First-principles data

r2SCAN predicts that BaNi3Ag2 (P6/mmm) has a hyperbolic bandwidth of 0.00 eV and a ⟨ε2^inter⟩ (800–2500 nm) of 31.
r2SCAN gives BaMgAsF (P4/nmm) a magnitude of the Mg quadrupole coupling constant of 1.75 MHz, a highest-frequency Mg NQR line of 0.526 MHz, a principal EFG component Vzz at the As site of 0.106 ×10²¹ V/m², an asymmetry parameter η of the As EFG tensor of 0.00, a magnitude of the As quadrupole coupling constant of 0.800 MHz and a highest-frequency As NQR line of 0.400 MHz.
r2SCAN+rVV10 predicts that AlAs2CsZn (No. 67) has an electron effective mass along c of 0.24 m₀, a me* along a of 0.25 m₀ and an electron effective mass me* along the b direction of 2.0 m₀.
r2SCAN+rVV10 predicts that La4Sb2PSe (P2/m) has an absorption cross section per unit volume of a small sphere in water from 400 to 700 nm of 11 μm²/μm³ and an absorption cross section per unit volume of a small sphere in water from 700 to 1350 nm of 4.1 μm²/μm³.